Within r2SCAN+DMFT at 600 K with a fixed double counting, monoclinic CoNiSe4 (P2_1/c) (double counting: fixed, bands: r2scan, kelvin: 600) is found to have a smaller of the magnetic-ion shares of the valence and conduction band edge states in DMFT, taken as 0 when no gap exists or a wide band sets it of 0.00 %.